Simulation summary

Within DFT (r2SCAN), the 13 non-hydroxyl O atoms (those within 4 Å of the defect) at interstitial H (charge +1; as a hydroxyl; nearest metals Zn at 2.4 Å, Ga at 2.5 Å, Ga at 2.6 Å, In at 2.8 Å and In at 3.0 Å) in amorphous InGaZnO4 of low density (4.75 g/cm³) (remark: not checked against measurements; a learned potential made the glass; includes a lasting rearrangement of the glass; without the cell's charged background, about 0.2 eV higher per unit of positive charge) is found to have a mean initial-state O 1s binding-energy shift (relative to the same atoms without the defect) of 0.28 eV.